PBEsol ΔSCF on r²SCAN+rVV10 geometries predicts that a C atom (in C9H17HfN2; bonded to H, 2 C and Hf; one of 5 alike) of reacted HfCp(NMe2)3 (split into C9H17HfN2 (on Mo and O) and C2H6N (on Mo)) on O(2×1)/Mo(110) with threefold-hollow adsorption at θ_O = 0.5 (coverage 0.89 per nm²) (remark: not checked against measurements; other products may be lower) has a core-level C 1s binding-energy shift (relative to C bonded to H, 2 C and Hf in gaseous HfCp(NMe2)3, after adding the adsorbate-free surface's work function) of -0.02 eV.
ωB97M-V//ωB97X-D3(BJ) predicts that ion-pair production in the gas phase (e + MoOClBr → MoOCl⁺ + Br⁻ + e) (remark: not checked against measurements) has a thermochemical threshold energy at 0 K of 8.74 eV.
PBEsol on HSE06 geometries gives an O vacancy (charge 0; 0.2 Å into the amorphous Al2O3 from the interface; nearest its centre are Si at 1.4 Å, Si at 1.4 Å and O at 1.8 Å) in a stack of Al<sub>2</sub>O<sub>3</sub>/Si(001) stack (remark: atoms' shifts narrowly missed their lab check; one small model of the interface; includes a wider rearrangement of the stack) an initial-state Si 2p binding-energy shift caused by the defect (one atom 1.4 Å from the defect's centre, the lower in value of 2 sorts there) of -0.99 eV, an initial-state Si 2p binding-energy shift caused by the defect (one atom 1.4 Å from the defect's centre, the higher in value of 2 sorts there) of -0.28 eV, an initial-state O 1s binding-energy shift caused by the defect (one atom 1.8 Å from the defect's centre, the lower in value of 2 sorts there) of -0.27 eV, an initial-state O 1s binding-energy shift caused by the defect (one atom 1.8 Å from the defect's centre, the higher in value of 2 sorts there) of 1.03 eV, an initial-state Al 2p binding-energy shift caused by the defect (one atom 1.9 Å from the defect's centre) of -0.01 eV and an initial-state O 1s binding-energy shift caused by the defect (one atom 2.9 Å from the defect's centre) of 0.18 eV.
PBE0-D3(BJ)//ωB97X-D3(BJ) gives the gas-phase dissociative ionization e⁻ + Ir(cod) → Ir⁺ + cod + 2 e⁻ (cod: 1,5-cyclooctadiene) (remark: not checked against measurements; includes a large, rough spin-orbit shift; a ground state's spin is unsure) a thermochemical threshold energy at 0 K of 12.16 eV.
rev-vdW-DF2//r²SCAN+rVV10 gives methoxo(methyl)bis(methylcyclopentadienyl)hafnium adsorbed on OH-terminated amorphous Al<sub>2</sub>O<sub>3</sub> (7.2 OH nm⁻²) (2.22 nm² cell) (remark: not checked against measurements; includes a rearrangement of the surface; one patch of a glass that a learned potential made; the slab has a lower form) a molecular adsorption energy (negative if bound) of -1.17 eV.
harmonic transition-state theory on RPBE//rev-vdW-DF2 gives the elementary step *BH → *B + *H on W(110) a log10 of the forward rate constant in s⁻¹ (200 °C) of 7.0, a log10 of the forward rate constant in s⁻¹ (300 °C) of 8.0, a log10 of the forward rate constant in s⁻¹ (400 °C) of 8.7 and a log10 of the backward rate constant in s⁻¹ (300 °C, per site at unit coverages) of 8.6.
r²SCAN ΔSCF on r²SCAN+rVV10 geometries gives a C atom (in C2F3O2, which has no bond to the surface; bonded to 2 O and C) of reacted CF3COOH (split into C2F3O2 (with no bond to the surface) and H (on N)) on β-Si3N4(0001) with 6.0 NH2 and 6.0 NH per nm² (coverage 0.67 per nm²) (remark: not checked against measurements; other products may be lower) an initial-state part of the C 1s shift (relative to C bonded to 2 O and C in gaseous CF3COOH) of -2.54 eV.
ωB97M-V//r²SCAN+rVV10 gives the reaction O-H* + Ru(tmm)(CO)3 → O-Ru(CO)3(tmm·H)* (Ru(tmm)(CO)3 = tricarbonyl(trimethylenemethane)ruthenium) at a full inhibitor layer of (dimethylamino)trimethylsilane (bound by SiMe3(NMe2) + H* → SiC3H9* + C2H7N; 0.7 per nm²) on amorphous SiO<sub>2</sub> with a methylated surface, used as a model of SiOCH, having 2.8 Si-CH<sub>3</sub> and 1.4 OH per square nanometer (1.45 nm² cell) (remark: not checked against measurements; one patch of a glass that a learned potential made; the slab may have a lower form) a transition-state energy (relative to the separated reactants) of 1.42 eV, an activation barrier (from the adsorbed state) of 2.00 eV, a shift of the transition-state energy by the inhibitor (inhibited less uninhibited surface, each at its best site) of 0.79 eV and a reaction energy (from the separated reactants to the adsorbed products) of 0.17 eV.
PBE0-D3(BJ) gives the gas-phase reaction Zn(NMe2)(OiPr) → Zn(NMe2) + OiPr a Zn-O distance to the leaving ligand in the reactant of 1.762 Å, a total Wiberg-Mayer bond order to the leaving ligand of 0.46, a relaxed force constant of the bond that breaks of 350 N/m, a Bader charge on the leaving ligand in the reactant of -0.62 e and an electronic dissociation energy to unrelaxed fragments of 366 kJ/mol.
r²SCAN+rVV10//rev-vdW-DF2 predicts that the formation of 2 O* from O<sub>2</sub>* on the Si-terminated (112) facet of tetragonal MoSi<sub>2</sub> initially covered by 12.1 O adatoms per nm² (1.24 nm² cell) (remark: the same calculation in rev-vdW-DF2 missed its lab check on clean surfaces' barriers; the layer has a lower arrangement that the search missed; the surface itself rearranges; the layer rearranges into a higher form than its reference, and a lower one may exist; may include a further rebuilding of the surface; the path may rise further; any barrier to entering the layer is left out; only an estimate, as no saddle converged) has an energy of the transition state relative to the gas-phase reactant of -2.26 eV.
HSE06+rVV10 on r²SCAN+rVV10 geometries gives one K atom on free-standing pristine monolayer h-BN (remark: the same calculation in r2SCAN+rVV10 missed its lab check) a binding energy (at its deepest site, against the free atom, positive if bound) of 0.19 eV and an energy relative to the free atom (at the transition state for passing through) of 11.37 eV.
CCSD(T)//ωB97X-D3(BJ) predicts that the gas-phase dissociative ionization e⁻ + TaMe5 → TaMe4 + CH3⁺ + 2 e⁻ (remark: not checked against measurements; a structure keeps a stray imaginary mode) has a thermochemical threshold energy at 0 K of 12.22 eV.
scalar-relativistic CCSD(T) predicts that an isolated neutral Ne–P atom pair (lowest electronic state found, classical scattering by the repulsive part of the potential, by centre-of-mass energy) (remark: not checked against measurements) has a momentum-transfer cross section (at 100 eV) of 2.21 Å², a momentum-transfer cross section (at 300 eV) of 1.29 Å², a momentum-transfer cross section (at 1000 eV) of 0.547 Å² and a momentum-transfer cross section (at 3000 eV) of 0.217 Å².
r2SCAN predicts that N on O's site in amorphous In-Ga-Zn oxide (In:Ga:Zn = 1:2:1) (at an O site originally bonded to Ga at 1.88 Å, Ga at 1.93 Å, Ga at 1.98 Å) (remark: a learned potential made the glass; not checked against measurements, and a related check on crystals missed; a single hole may be bound too weakly; one site in one model; includes a lasting rearrangement of the glass) has a transition level below conduction band (0/-1) of 0.91 eV and a transition level above valence band (0/-1) of 0.58 eV.
transition-state theory on r²SCAN+rVV10 gives MoF6 adsorbed on a full inhibitor layer of pyridine (bound by pyridine → C5H4N* + ½ H2; 4.5 per nm²) on TiN(100) (clean surface) (1.78 nm² cell, gas at 10 Pa) (remark: not checked against measurements; each molecule is taken to wait as the bound ion; its electronic state is in doubt; the adsorbed precursor is ionized, so this holds only at about one per cell; with estimated vibrations) a log10 of the equilibrium fractional coverage by the intact molecule, ignoring reactions (400 °C) of 0.0.
r²SCAN on HSE06 geometries gives Mn<sub>Si</sub> in 4H-CSi (4H polytype, charge -1, spin 2, on the quasi-cubic site of Si, about Cs symmetry, nucleus: Si with 4 C at 1.87 to 1.90 Å, 3.05 Å from the atom with the most spin) a net spin on the atom (in its Voronoi cell) of 0.006 electrons.
r2SCAN gives interstitial Cu (Cu<sub>i</sub>) diffusion in zincblende SZn in F-43m, no. 216 (path: the lowest for long-range travel, charge +1) (remark: not checked against measurements) a migration barrier at a hydrostatic volume change of -1.5% of 0.480 eV, a migration barrier at a hydrostatic volume change of +1.5% of 0.506 eV, a migration barrier at -2% biaxial strain in the (001) plane in the most favourable orientation of 0.458 eV, a migration barrier at +2% biaxial strain in the (001) plane in the most favourable orientation of 0.477 eV, a migration barrier at -1% strain under uniaxial stress along [110] in the most favourable orientation of 0.480 eV and a migration barrier at +1% strain under uniaxial stress along [110] in the most favourable orientation of 0.491 eV.
ωB97M(2)//PBE0-D3(BJ) predicts that gaseous Ni(acac)2 (acac: acetylacetonato) (remark: a ground state's spin is unsure) has an energy of the triplet relative to the singlet of 45.3 kJ/mol.
rev-vdW-DF2 gives the reaction SiN(C(CH3)(NCH3))(CH3)* → Me-amd* + Si* on Si-terminated CoSi2(111) (Me-amd: N,N'-dimethylacetamidinate) (remark: this method missed its lab check) an activation barrier from the adsorbed reactant of 1.69 eV.
r²SCAN+rVV10 gives the etch step (*Si)SiCl3 + Cl2(g) → *SiCl + SiCl4(g) (Cl2 breaking the last Si-Si back bond; once the site has reacted with 2 Cl2) on Si(100)-(2×1) slab fully Cl-capped at the dimers, one Cl per dimer atom (1.18 nm² cell) (remark: includes the strain of a crowded layer) a length of the new Si-Cl bond in the product of 2.05 Å.
B2GP-PLYP-D3(BJ)//ωB97X-D3(BJ) predicts that the gas-phase dissociative ionization e⁻ + Rh(dmae) → Rh + dmae⁺ (rearranged) + 2 e⁻ (dmae: 2-dimethylaminoethoxo) (remark: not checked against measurements; a ground state's spin is unsure; an atom's spin-orbit lowering may be too small) has a thermochemical threshold energy at 0 K of 8.07 eV.
rev-vdW-DF2//r²SCAN+rVV10 predicts that the reaction Sn (second layer) + Si (top layer) → Sn (top layer) + Si (second layer) (direct exchange between the top two layers; the two bonded atoms swap places directly, with no adatom or vacancy to help) on hydrogen-passivated silicon (001) 2×1 surface at +3.0% strain parallel to the surface (2.51 nm² cell) (remark: not checked against measurements) has an activation barrier of 2.80 eV, a reverse barrier of 2.66 eV and an overall barrier (largest rise from any state to a later one) of 2.86 eV.
ωB97M-V without VV10//ωB97X-D3(BJ) gives gaseous RuOI (name: iodooxoruthenium) (remark: not checked against measurements; a ground state's spin is unsure) a mean static electronic polarizability of 11.8 Å³.
PBEsol on HSE06 geometries gives N on O's site in wurtzite ZnO in P63mc (charge +2, spin 1/2, about Cs symmetry, nucleus: Zn with 3 O at 1.95 to 1.96 Å and 1 N at 2.13 Å, 2.13 Å from the atom with the most spin, mean of 2 alike) (remark: this charge is never the stable one) a quadrupole coupling eQVzz/h of ⁶⁷Zn of 20.7 MHz and a net spin on the atom (in its Voronoi cell) of 0.046 electrons.